Task: estimate the scalar-relativistic r²SCAN result for the Mo–Ag pair (neutral atoms, isolated) (lowest-energy electronic solution found, head-on encounter, energy as E_CM) (remark: not checked against measurements).
Answer: distance of closest approach at 1000 eV 0.692 Å and distance of closest approach at 3000 eV 0.4912 Å

Task: estimate the r²SCAN+rVV10//PBE0-D3(BJ) result for the gas-phase reaction Al(CH3CH(CH2)CH3)2(dmap) → Al(CH3CH(CH2)CH3)(dmap) + CH3CH(CH2)CH3 (dmap: 1-dimethylamino-2-propoxide) (remark: not checked against measurements).
Answer: molar reaction enthalpy at 298 K 314.5 kJ/mol